Calculated properties

When CH₃CH₂CH₃* → CH₃CHCH₃* + H* on the Mo/Si-terminated (110) surface of tetragonal MoSi₂ is calculated with rev-vdW-DF2, the C-H distance in the transition state (breaking bond) is 1.80 Å, the magnitude of the transition state's imaginary frequency (rigid slab) is 484 cm-1, the net Bader charge on the adsorbate in the transition state is -0.54 e and the zero-point correction to the forward barrier is -0.14 eV.

When cyclo[CH(CH₂CH₃)CH₂CH₂CH₂CH₂CH₂]* → cyclo[C(CH₂CH₃)CH₂CH₂CH₂CH₂CH₂]* + H* on Mo(110) is calculated with rev-vdW-DF2, the C-H distance in the transition state (breaking bond) is 1.58 Å, the magnitude of the transition state's imaginary frequency (rigid slab) is 1029 cm-1, the net Bader charge on the adsorbate in the transition state is -0.43 e and the zero-point correction to the forward barrier is -0.19 eV.

When the reaction (Cp)* → cyclo[CCHCHCHCH]* + H* on Si-terminated TaSi2(10-12) is calculated with rev-vdW-DF2, the C-H distance in the transition state (breaking bond) is 1.53 Å, the magnitude of the transition state's imaginary frequency (rigid slab) is 1000 cm-1, the net Bader charge on the adsorbate in the transition state is -1.00 e and the zero-point correction to the forward barrier is -0.16 eV.

We ran rev-vdW-DF2 on CHC(ads) → C2(ads) + H(ads) on Ru(0001) at an O precoverage of 3.9 nm⁻² (1.02 nm² surface supercell) (remark: the layer rearranges into a higher form than its reference, and a lower one may exist) and found that its C-H distance in the transition state (breaking bond) is 1.61 Å, its magnitude of the transition state's imaginary frequency (rigid slab) is 972 cm-1, its net Bader charge on the adsorbate in the transition state is -0.85 e and its zero-point correction to the forward barrier is -0.16 eV.

We ran rev-vdW-DF2 on the decomposition of surface-bound CH₃C(N)NCH₂O to surface-bound CH₃C(N)NCHO and hydrogen adatom on Cu(111) and found that its C-H distance in the transition state (breaking bond) is 1.55 Å, its magnitude of the transition state's imaginary frequency (rigid slab) is 921 cm-1, its net Bader charge on the adsorbate in the transition state is -1.33 e and its zero-point correction to the forward barrier is -0.17 eV.

We ran rev-vdW-DF2 on surface decomposition of CHCHCHCHCC* to CCHCHCHCC* + H* on the Si termination of tetragonal-phase WSi₂(112) (remark: the surface itself rearranges) and found that its C-H distance in the transition state (breaking bond) is 1.72 Å, its magnitude of the transition state's imaginary frequency (rigid slab) is 805 cm-1, its net Bader charge on the adsorbate in the transition state is -3.75 e and its zero-point correction to the forward barrier is -0.20 eV.

When the reaction CCHCHCHC* + O* → CCHCHCC* + OH* on Ir(211) is calculated with rev-vdW-DF2, the C-H distance in the transition state (breaking bond) is 2.67 Å, the H-O distance in the transition state (forming bond) is 0.98 Å, the magnitude of the transition state's imaginary frequency (rigid slab) is 96 cm-1, the net Bader charge on the adsorbate in the transition state is -1.11 e and the zero-point correction to the forward barrier is -0.04 eV.

We ran rev-vdW-DF2 on hydrogen loss from EtCp on Ni(111) (EtCp_ad → cyclo[C(CHCH₃)CHCHCHCH]_ad + H_ad) and found that its C-H distance in the transition state (breaking bond) is 1.45 Å, its magnitude of the transition state's imaginary frequency (rigid slab) is 774 cm-1, its net Bader charge on the adsorbate in the transition state is -0.37 e and its zero-point correction to the forward barrier is -0.17 eV.

We ran rev-vdW-DF2 on the surface reaction C₂H₅* + O* ⟶ C₂H₄* + OH* on the Rh(111) slab and found that its C-H distance in the transition state (breaking bond) is 1.43 Å, its H-O distance in the transition state (forming bond) is 1.38 Å, its magnitude of the transition state's imaginary frequency (rigid slab) is 1447 cm-1, its net Bader charge on the adsorbate in the transition state is -0.65 e and its zero-point correction to the forward barrier is -0.17 eV.

We ran rev-vdW-DF2 on the reaction CH3NCH2* → CH3NCH* + H* on Al-terminated Al3Ta(110) and found that its C-H distance in the transition state (breaking bond) is 1.45 Å, its magnitude of the transition state's imaginary frequency (rigid slab) is 354 cm-1, its net Bader charge on the adsorbate in the transition state is -1.45 e and its zero-point correction to the forward barrier is -0.17 eV.

When the elementary step CH₃CH* → CH₂CH* + H* on the Si-terminated (011) surface of PtSi (axes b < a < c) is calculated with rev-vdW-DF2, the C-H distance in the transition state (breaking bond) is 1.35 Å, the magnitude of the transition state's imaginary frequency (rigid slab) is 835 cm-1, the net Bader charge on the adsorbate in the transition state is -0.82 e and the zero-point correction to the forward barrier is -0.15 eV.

We ran rev-vdW-DF2 on CH₃C(CH₃)N_ads → CH₃C(CH₂)N_ads + H_ads on silicon-terminated NiSi₂(111) and found that its C-H distance in the transition state (breaking bond) is 1.69 Å, its magnitude of the transition state's imaginary frequency (rigid slab) is 678 cm-1, its net Bader charge on the adsorbate in the transition state is -1.35 e and its zero-point correction to the forward barrier is -0.14 eV.

We ran rev-vdW-DF2 on the decomposition of chemisorbed or physisorbed CH₃C to surface-bound CH₂C and H on N/Ti-terminated TiN(100) (remark: the saddle has no imaginary mode on a rigid slab) and found that its C-H distance in the transition state (breaking bond) is 1.94 Å, its net Bader charge on the adsorbate in the transition state is -0.49 e and its zero-point correction to the forward barrier is -0.12 eV.

We ran rev-vdW-DF2 on the reaction Rh(C2H4)2(Cp)* → Rh(cyclo[CCHCHCHCH])(C2H4)2* + H* on Si-terminated MnP-type RhSi(011) (axes b < a < c) and found that its C-H distance in the transition state (breaking bond) is 1.51 Å, its magnitude of the transition state's imaginary frequency (rigid slab) is 678 cm-1, its net Bader charge on the adsorbate in the transition state is -0.14 e and its zero-point correction to the forward barrier is -0.20 eV.

We ran rev-vdW-DF2 on the surface reaction CH₃CHCH* + O* ⟶ CH₃CHC* + OH* on the Co(0001) slab and found that its C-H distance in the transition state (breaking bond) is 1.41 Å, its H-O distance in the transition state (forming bond) is 1.31 Å, its magnitude of the transition state's imaginary frequency (rigid slab) is 1492 cm-1, its net Bader charge on the adsorbate in the transition state is -1.18 e and its zero-point correction to the forward barrier is -0.12 eV.

We ran rev-vdW-DF2 on the reaction Ti(C6H6)2* → Ti(cyclo[CCHCHCHCHCH])(C6H6)* + H* on Al-terminated γ-TiAl(110) (remark: the barrier may be too low, as DFT didn't follow the whole path) and found that its C-H distance in the transition state (breaking bond) is 1.53 Å, its magnitude of the transition state's imaginary frequency (rigid slab) is 866 cm-1, its net Bader charge on the adsorbate in the transition state is -0.49 e and its zero-point correction to the forward barrier is -0.15 eV.

We ran rev-vdW-DF2 on the dissociation of adsorbed CH₃CCH to adsorbed CH₃CC and H on Sc/Si-terminated ScSi(010) (unit cell with c < a < b) and found that its C-H distance in the transition state (breaking bond) is 1.68 Å, its magnitude of the transition state's imaginary frequency (rigid slab) is 827 cm-1, its net Bader charge on the adsorbate in the transition state is -2.17 e and its zero-point correction to the forward barrier is -0.19 eV.

When loss of one H atom from adsorbed CH₃CH₂CH₂ to the surface, forming CH₃CHCH₂* and H*, on Al-terminated CuAl₂(001) (θ phase) is calculated with rev-vdW-DF2, the C-H distance in the transition state (breaking bond) is 1.96 Å, the magnitude of the transition state's imaginary frequency (rigid slab) is 218 cm-1, the net Bader charge on the adsorbate in the transition state is -0.86 e and the zero-point correction to the forward barrier is -0.17 eV.

When the decomposition of chemisorbed or physisorbed CNC(CH₃)NC to surface-bound CNC(CH₂)NC and H on Co/Si-terminated CoSi(100) is calculated with rev-vdW-DF2, the C-H distance in the transition state (breaking bond) is 1.56 Å, the magnitude of the transition state's imaginary frequency (rigid slab) is 686 cm-1, the net Bader charge on the adsorbate in the transition state is -0.73 e and the zero-point correction to the forward barrier is -0.15 eV.

We ran rev-vdW-DF2 on the reaction Ir(acac)(CO)2* → Ir(CH3C(O)CHC(CH2)O)(CO)2* + H* on Si-terminated IrSi(011) (axes b < a < c) (acac: acetylacetonate) and found that its C-H distance in the transition state (breaking bond) is 1.53 Å, its magnitude of the transition state's imaginary frequency (rigid slab) is 733 cm-1, its net Bader charge on the adsorbate in the transition state is -1.86 e and its zero-point correction to the forward barrier is -0.14 eV.

We ran rev-vdW-DF2 on the decomposition of chemisorbed or physisorbed CH₃C(CH₃)NC to surface-bound CH₃C(CH₂)NC and H on Ni/Si-terminated NiSi(111) and found that its C-H distance in the transition state (breaking bond) is 1.70 Å, its magnitude of the transition state's imaginary frequency (rigid slab) is 858 cm-1, its net Bader charge on the adsorbate in the transition state is -2.37 e and its zero-point correction to the forward barrier is -0.17 eV.

When the reaction CH₃CHO* → CH₃CO* + H* on Ru/Si-terminated CsCl-type RuSi(110) is calculated with rev-vdW-DF2, the C-H distance in the transition state (breaking bond) is 1.49 Å, the magnitude of the transition state's imaginary frequency (rigid slab) is 480 cm-1, the net Bader charge on the adsorbate in the transition state is -0.33 e and the zero-point correction to the forward barrier is -0.14 eV.

When the reaction cyclo[CH2CHCHCHCHCH]* → C6H6* + H* on Si-terminated Mo5Si3(110) is calculated with rev-vdW-DF2, the C-H distance in the transition state (breaking bond) is 1.39 Å, the magnitude of the transition state's imaginary frequency (rigid slab) is 509 cm-1, the net Bader charge on the adsorbate in the transition state is -1.44 e and the zero-point correction to the forward barrier is -0.12 eV.

We ran rev-vdW-DF2 on the decomposition of surface-bound CHCHCHC to surface-bound CCHCHC and hydrogen adatom on W(110) and found that its C-H distance in the transition state (breaking bond) is 1.53 Å, its magnitude of the transition state's imaginary frequency (rigid slab) is 1114 cm-1, its net Bader charge on the adsorbate in the transition state is -1.99 e and its zero-point correction to the forward barrier is -0.12 eV.

We ran rev-vdW-DF2 on CH₃C(C)CH₂_ads → CH₃C(C)CH_ads + H_ads on aluminum-terminated RuAl(100) and found that its C-H distance in the transition state (breaking bond) is 1.56 Å, its magnitude of the transition state's imaginary frequency (rigid slab) is 1205 cm-1, its net Bader charge on the adsorbate in the transition state is -2.46 e and its zero-point correction to the forward barrier is -0.17 eV.

When the decomposition CH₃N(CH₂)CHCHN(CH₂)CH₃* → CH₃N(CH₂)CHCHN(CH₂)CH₂* + H* over Ni-terminated δ-Ni₂Si(100), indexed with b < a < c is calculated with rev-vdW-DF2, the C-H distance in the transition state (breaking bond) is 2.12 Å, the magnitude of the transition state's imaginary frequency (rigid slab) is 283 cm-1, the net Bader charge on the adsorbate in the transition state is -0.20 e and the zero-point correction to the forward barrier is -0.17 eV.

We ran rev-vdW-DF2 on the reaction CH2CC* → CHCC* + H* on Al/Sc-terminated Al3Sc(111) and found that its C-H distance in the transition state (breaking bond) is 1.51 Å, its magnitude of the transition state's imaginary frequency (rigid slab) is 896 cm-1, its net Bader charge on the adsorbate in the transition state is -2.52 e and its zero-point correction to the forward barrier is -0.14 eV.

When CHCHC_ads → CHCC_ads + H_ads on aluminum-terminated Al₃Ti(110) is calculated with rev-vdW-DF2 (remark: the surface itself rearranges; the saddle is mainly another motion than the bond's breaking), the C-H distance in the transition state (breaking bond) is 1.15 Å, the magnitude of the transition state's imaginary frequency (rigid slab) is 552 cm-1, the net Bader charge on the adsorbate in the transition state is -2.93 e and the zero-point correction to the forward barrier is -0.08 eV.

When the decomposition of chemisorbed or physisorbed CHCCCHCHC to surface-bound CCHCHCCC and H on Al/Ir-terminated IrAl(110) is calculated with rev-vdW-DF2, the C-H distance in the transition state (breaking bond) is 1.45 Å, the magnitude of the transition state's imaginary frequency (rigid slab) is 987 cm-1, the net Bader charge on the adsorbate in the transition state is -1.93 e and the zero-point correction to the forward barrier is -0.13 eV.